DFT results

compound  symmetry  system  functional  remark  result
CaSe3Sn2  C2/m  (010) facet, 6.3 Å film  r2SCAN  -  surface energy σ 0.6 J/m²
Al3Ga2PtSc3  P-62m  -  PBEsol  -  DOS within ~0.4 eV of E_F 0.292 states/eV per atom
As3SbY4  Cmmm  neutral Y vacancy (next to 4 As and 2 Sb), 32-atom cell, from the pure elements  optB88-vdW  doubtful: it includes the strain energy of another functional's geometry  energy of formation 5.4 eV
FFeO3Te  P21/c  (001) facet, 18.5 Å film  r2SCAN  not the ground state  EA 4.9 eV